At the RPBE ΔSCF on r²SCAN+rVV10 geometries level, a surface Ru atom (bonded to H, 6 Al and 4 Ru, and to C of the adsorbate; 0.1 Å above the adsorbate-free surface's top heavy atom) beside reacted SiMe3F (split into C2H6FSi (on Ru) and CH3 (on Ru)) on pristine RuAl(110) (surface coverage 1.00 nm⁻²) (remark: its lab check passed, but had no case like this; other products may be lower) shows a Ru 3d5/2 core-level shift with respect to the substrate line of 0.17 eV.